DFT results

strontium palladium gold silicide SrPdAuSi2 (I-4m2), (100) surface, 8.7-Å-thick slab / HISS / density of electronic states g(E) within roughly 0.2 eV on either side of the Fermi level: 0.457 states/eV per atom
CoZnSn intermetallic (Ama2), (100) surface, 10.3-Å-thick slab / hybrid DFT (HSE06) / density of electronic states g(E) within roughly 0.2 eV on either side of the Fermi level: 0.309 states/eV per atom
V8Co intermetallic (I4/mmm) / DFT (r2SCAN) / density of electronic states g(E) within roughly 0.2 eV on either side of the Fermi level: 1.100 states/eV per atom
iridium germanide IrGe4 (Ccce), (001) surface, 5.7-Å-thick slab / hybrid DFT (HSE06) / density of electronic states g(E) within roughly 0.2 eV on either side of the Fermi level: 0.348 states/eV per atom